DFT results

Compound, Space group, System, Functional, Remark, Spin density integrated over the atom's Voronoi cell [electrons]
diamond cubic Si, Fd-3m, "Ge on Si's site next to N on Si's site, charge 0, spin 1/2, about C3v symmetry, nucleus: Si with 4 Si at 2.35 to 2.36 Å, 5.86 Å from the atom with the most spin, mean of 3 alike", PBEsol on HSE06 geometries, sensitive to the k-mesh, 0.018